First-principles data

vdW-DF3-opt1 gives Nb3Rh [P4/mmm] an E_form of -0.2 eV per atom.
SevenNet-l3i5 (machine-learned potential) predicts that TiWCu [I4mm] (remark: doubtful: it relaxed to a cell whose proportions differ from the given one's by over 8%) has an E_form of 0.0 eV per atom.